Calculated properties

clean TiN(100) surface, reaction MoOF4 → MoOF3* + F*, lateral cell area 1.16 nm², under 10 Pa of gas by transition-state theory on rev-vdW-DF2//r2SCAN+rVV10 (remark: this method missed its lab check on sticking probabilities; the product can fall back, so it assumes a further step that takes 1 s) → log10 of the net turnover frequency in s⁻¹ at 150 °C, neglecting competing reactions 1.6, log10 of the net turnover frequency in s⁻¹ at 250 °C, neglecting competing reactions 3.2, log10 of the net turnover frequency in s⁻¹ at 350 °C, neglecting competing reactions 2.8, log10 of the net turnover frequency in s⁻¹ at 450 °C, neglecting competing reactions 2.4
cyclo[CH(O)CH₂CH₂CHCHCH]* → cyclo[CH(O)CH₂CHCHCHCH]* + H* on Mo(110) by harmonic transition-state theory on optB88-vdW//rev-vdW-DF2 (remark: the same calculation in rev-vdW-DF2 missed its lab check on barriers) → lg(k_fwd/s⁻¹) at 200 °C 11.3, lg(k_fwd/s⁻¹) at 300 °C 11.6, lg(k_fwd/s⁻¹) at 400 °C 11.9, 300 °C reverse rate constant per site at unit coverages, log10(k/s⁻¹) 5.9
gas-phase ion-pair formation e⁻ + FeCpH(CO)2 → FeCp(CO)2⁺ + H⁻ + e⁻ by B2GP-PLYP-D3(BJ)//ωB97X-D3(BJ) (remark: not checked against measurements; the double hybrid and the other functionals disagree) → reaction threshold energy from thermochemistry at 0 K 10.06 eV
an isolated pair of neutral P and Te atoms, lowest electronic state found, classical scattering by the repulsive part of the potential, by centre-of-mass energy by scalar-relativistic PBE0 (remark: not checked against measurements) → momentum transfer cross-section σmt at a collision energy of 100 eV 4.33 Å², momentum transfer cross-section σmt at a collision energy of 300 eV 2.54 Å², momentum transfer cross-section σmt at a collision energy of 1000 eV 1.31 Å², momentum transfer cross-section σmt at a collision energy of 3000 eV 0.621 Å²
amorphous MoO₃, OH coverage 4.1 nm⁻² (native MoOx model), reaction C3H9Si* + H2O → C3H10OSi + H* at a full inhibitor layer of (dimethylamino)trimethylsilane (bound by SiMe3(NMe2) + H* → SiC3H9* + C2H7N; 2.7 per nm²), 1.46 nm² of surface per supercell by rev-vdW-DF2//r2SCAN+rVV10 (remark: r2SCAN+rVV10 missed its lab check on layers' densities and losses; an approximate top, which may be no true saddle; one patch of a glass that a learned potential made) → Ea from the adsorbed state 1.21 eV, saddle-point energy relative to the isolated reactants 0.88 eV
W(CO)₃* → W(CO)₂* + CO* on Si-terminated tetragonal WSi₂(112) by rev-vdW-DF2 (remark: this method puts whole depositions too far uphill) → reaction energy with each species adsorbed separately 0.47 eV
low-density non-crystalline InGaZnO₄ (mass density 4.75 g/cm³), Ga atom (bonded to 4 O; 3.03 Å from the defect) at an O vacancy (charge 0; the missing O was bonded to 1 In, 1 Ga and 1 Zn; nearest metals In at 1.7 Å, Ga at 1.7 Å, Zn at 2.4 Å, Ga at 3.0 Å and Zn at 3.7 Å) by DFT (r2SCAN) (remark: not checked against measurements; a learned potential made the glass; with the core hole its sign may differ) → initial-state Ga 1s binding energy relative to the average for gallium in the defect-free film 0.11 eV, initial-state chemical shift of the Ga 1s XPS binding energy from the same atom's defect-free value -0.05 eV
amorphous phase of In-Ga-Zn-O with 2:3:1 cation stoichiometry, O atom (of a hydroxyl; neighbours Ga at 1.90 Å (which has 4 O), Ga at 1.98 Å (3 O); H at 1.003 Å; 1.0 Å from the defect) at interstitial H (charge -1; as a hydroxyl; nearest metals Ga at 2.5 Å, Ga at 2.7 Å, In at 2.8 Å, In at 3.0 Å and Ga at 3.2 Å) by DFT (r2SCAN) (remark: such values missed their lab check; a learned potential made the glass; it may ionize in a larger cell; metals trap two of the electrons, and in HSE06 such forms are almost never as stable as charge +1; the sign means little, as η is near 1) → ¹⁷O quadrupolar coupling constant C_Q 5.46 MHz, asymmetry parameter η of the electric field gradient tensor 0.91